First-principles data

| Crystal | Space group | Functional | Remark | Photon energy at which absorption reaches 1 per μm [eV] |
|---|---|---|---|---|
| Lu2CCl2 | R-3m | r²SCAN+D4 with independent particles and r²SCAN+D4's gap, where absorption reaches 1 per μm | by direct transitions alone, 0.14 eV above the indirect gap | 1.35 |
| demicheleite-(Cl) (BiSCl) | Pnma | r²SCAN+rVV10 with independent particles and r²SCAN+rVV10's gap, where absorption reaches 1 per μm | by direct transitions alone, 0.24 eV above the indirect gap | 2.31 |